First-principles data

When the CH(ads) layer on C49-TiSi2(021) (Si-term., a < c < b) (supercell area of 1.36 nm²) is calculated with rev-vdW-DF2 (remark: the surface itself rearranges), the work function at a coverage of 9.6 per nm² is 3.96 eV, the mean net charge per adsorbate from Bader analysis, coverage 9.6 per nm² is -1.77 e, the work function at a coverage of 11.1 per nm² is 3.97 eV, the mean net charge per adsorbate from Bader analysis, coverage 11.1 per nm² is -1.76 e, the work function at a coverage of 11.8 per nm² is 4.15 eV and the mean net charge per adsorbate from Bader analysis, coverage 11.8 per nm² is -1.74 e. We ran RPBE on rhodium incorporated on the copper sublattice in theta-CuAl2 (space group I4/mcm) (remark: not checked against measurements) and found that its minimum principal component of the elastic dipole tensor (positive = expansive) is 1.4 eV, its P2, elastic dipole tensor eigenvalue with P1 ≤ P2 ≤ P3 (positive for expansion) is 1.4 eV and its largest principal value of the elastic dipole tensor (positive for lattice expansion) is 1.9 eV. When amorphous indium gallium oxide (1:2 In:Ga) with one O replaced by F (O site, d(O–Ga) = 1.88, 1.94, 2.03, 2.07 Å in the pristine structure) is calculated with DFT-r2SCAN (remark: a learned potential made the glass; not checked against measurements; one site in one model; includes a lasting rearrangement of the glass), the (+1/-1) thermodynamic transition level below the conduction band edge is -0.75 eV. When the reaction [C2H3O2]* + Hf(MeCp)2Me(OMe) → Me* + [C2H3O2]Hf(MeCp)2(OMe) (Hf(MeCp)2Me(OMe) = methoxo(methyl)bis(methylcyclopentadienyl)hafnium) at a full inhibitor layer of acetic acid (bound by AcOH + OH* → C2H3O2* + H2O; 3.4 per nm²) on amorphous SiO2 surface bearing 4.1 OH groups per nm² (surface cell area 1.45 nm²) is calculated with rev-vdW-DF2//r²SCAN+rVV10 (remark: not checked against measurements; one patch of a glass that a learned potential made; the slab has a lower form), the ΔE, separated reactants → adsorbed products is -1.47 eV. When an inhibitor layer of butanethiol (bound by BuSH → C4H9S* + ½ H2) on clean (110) surface of copper (surface cell area 1.08 nm²) is calculated with RPBE//r²SCAN+rVV10 (remark: r2SCAN+rVV10 missed its lab check on layers' densities and losses), the stepwise reaction energy per added molecule for a coverage increase from 0 to 0.9 molecules/nm² is -0.55 eV, the stepwise reaction energy per added molecule for a coverage increase from 0.9 to 1.9 molecules/nm² is -0.44 eV, the stepwise reaction energy per added molecule for a coverage increase from 1.9 to 2.8 molecules/nm² is -0.46 eV, the stepwise reaction energy per added molecule for a coverage increase from 2.8 to 3.7 molecules/nm² is -0.42 eV, the stepwise reaction energy per added molecule for a coverage increase from 3.7 to 4.6 molecules/nm² is -0.55 eV and the stepwise reaction energy per added molecule for a coverage increase from 4.6 to 5.6 molecules/nm² is 0.93 eV. We ran LAK on r²SCAN geometries on a Ga atom (bonded to 4 O; 3.45 Å from the defect) at an O vacancy (charge +2; the missing O was bonded to 2 In and 1 Ga; nearest metals Ga at 2.1 Å, In at 2.4 Å, In at 2.8 Å, Ga at 3.5 Å and In at 3.8 Å) in a-InGaZnO4 (cooling rate 270 K/ps) (remark: such values missed their lab check; a learned potential made the glass; includes a lasting rearrangement of the glass) and found that its C_Q (e²qQ/h) of ⁷¹Ga is 20.0 MHz. When a stack of α-In2Se3-type In2S3 (fourfold side down), α-In2Se3-type In2S3 (fourfold side up) and α-In2Se3-type In2S3 (fourfold side down) (bottom to top) in AbBcA BaCcB CaAbC stacking (stacking order: bottom → top, anions: uppercase) is calculated with optB86b-vdW (remark: not checked against measurements), the VB edge position relative to E_vac on the upper side is -7.041 eV and the conduction band minimum relative to the top vacuum level is -6.235 eV. When the recoil ejection of As from the surface of uncovered GaAs(110) substrate (kick 25° from the outward normal at a random open azimuth to the As atom, which has 3 As-Ga bonds to the surface and is outermost, 1.35 nm² cell at 0 K) is calculated with DFT-r2SCAN, the mean length of its As-Ga bonds to the surface (before the kick) is 2.44 Å, the Bader charge on the kicked As atom before the kick is -0.60 e and the mean Bader charge on the bonded Ga neighbors before the kick is 0.66 e. When the reaction Si-O + H2O → Si-OH + H-O of one molecule with one Si-O bond in Si40O40N18C10H14 model of amorphous SiOCN with 11 at.% hydrogen (for one 1.68 Å Si–O bond selected for low transition-state energy, attacked Si coordinated by 2 O and 2 C, leaving O by 2 Si, Si–O–Si angle 133°) is calculated with PBE0-D3(BJ) on r²SCAN+rVV10 geometries (remark: the glass is a bond-switching model), the calculated band gap at Γ of the host cell before the molecule is added is 6.67 eV and the calculated zone-centre energy gap of the cell before the neighbouring molecule reacts is 6.68 eV. When Si impurity at the Sigma 3 (111) symmetric tilt boundary about [1-10] in bcc W (replacing the least crowded tungsten atom, one solute atom for every 0.70 nm²) is calculated with DFT-r2SCAN (remark: this method missed its lab check), the E_seg vs. substitutional solute in bulk W (E_seg < 0: segregation favored) is -0.33 eV. We ran HSE06 on r²SCAN geometries on an O atom (bonded to 2 In and 1 Zn; 3.32 Å from the defect) at interstitial H (charge -1; as a hydroxyl; nearest metals Zn at 2.3 Å, Ga at 2.4 Å, Zn at 2.7 Å, In at 2.8 Å and Ga at 2.8 Å) in amorphous In-Ga-Zn oxide (In:Ga:Zn = 3:1:2) (remark: such values missed their lab check; a learned potential made the glass; it may ionize in a larger cell; metals trap two of the electrons, and in HSE06 such forms are almost never as stable as charge +1; includes a lasting rearrangement of the glass) and found that its ¹⁷O quadrupolar coupling constant C_Q is 5.55 MHz. When layered hexagonal (held flat) AlN with Sc on 25% of the cation sites (clamped to the wurtzite phase's (0001) plane at +3% biaxial strain, one quasi-random Al36Sc12N48 cell) is calculated with r²SCAN+rVV10, the mean Al charge state from Bader partitioning, positive for electron loss is 2.52 e, the mean Sc charge state from Bader partitioning, positive for electron loss is 1.87 e and the mean N charge state from Bader partitioning, positive for electron loss is -2.36 e. When an N atom (bonded to 2 C, and to Al and Ru of the surface) of intact adsorbed pyridine on bare, unpassivated (110) RuAl (adsorbed at an areal density of 1.00/nm²) is calculated with r²SCAN ΔSCF on r²SCAN+rVV10 geometries (remark: not checked against measurements), the core-level N 1s binding-energy shift (relative to N bonded to 2 C in gaseous pyridine, after adding the adsorbate-free surface's work function) is -1.49 eV, the initial-state part of the N 1s shift (relative to N bonded to 2 C in gaseous pyridine, after adding the adsorbate-free surface's work function) is 2.10 eV and the final-state (screening) part of the N 1s shift (relative to N bonded to 2 C in gaseous pyridine, after adding the adsorbate-free surface's work function) is -3.59 eV. When tetragonal (P42/nmc) Hf0.5Zr0.5O2 with Er on 6.25% of the cation sites and compensating vacancies on 1.56% of the O sites (stress-free, one quasi-random Hf15Zr15Er2O63 cell) is calculated with DFT-PBEsol (remark: the same calculation in r2SCAN+rVV10 missed its lab check), the energy relative to the polar orthorhombic Pca2_1 phase is 18.9 meV per formula unit. We ran HSE06-D3(BJ)//r²SCAN+rVV10 on the reaction Si2H6(g) → SiH3* + SiH3* (dissociative adsorption; SiH3 goes to the Si atom and SiH3 to the Ge atom) at the two atoms of one dimer (bare Si and bare Ge) on otherwise H-covered Si0.5Ge0.5(001)-2×1, strained to the lattice of Si (−2.0%) (2.36 nm² cell) (remark: not checked against measurements; one random arrangement of the alloy) and found that its E_ads of the unreacted molecule (negative = bound) is -0.75 eV and its energy change on going from the separated reactants to the product is -2.57 eV. We ran RPBE ΔSCF on r²SCAN+rVV10 geometries on a surface Mo atom (bonded to O and 10 Mo, and to I of the adsorbate; 1.1 Å below the adsorbate-free surface's top heavy atom) beside intact adsorbed EtI on Mo(110) slab with a p(2×1) array of O adatoms in threefold-coordinated hollows (½ monolayer) (adsorbed at an areal density of 0.89/nm²) (remark: its lab check passed, but had no case like this) and found that its EB(Mo 3d5/2) (EF = 0, calibrated to one experimental line) is 228.05 eV and its Mo 3d5/2 chemical shift referenced to the substrate's own Mo 3d5/2 line is 0.15 eV.